compound, space group, system, functional, remark, result
SiSSe, "P3m1, #156", shear strain of +0.75% between the [1-100] and [0001] directions, GW (G0W0@PBE), -, theoretical direct band gap 2.287 eV
Ag6PbO5 (silver lead oxide), "I4mm, #107", -, MACE-MPA-0 (machine-learned potential), without LO-TO splitting, maximum zone-center phonon frequency (no LO-TO splitting) 401 1/cm
IrPtCuAl3 intermetallic, "P4mm, #99", -, MS2, -, theoretical E_g 0.00 eV
yttrium orthoaluminate (YAlO3), "R32, #155", under uniaxial strain of +2.4% in the [1-100] direction, DFT-PBEsol, doubtful, hole eff. mass (directional harmonic avg.) 1.692 m₀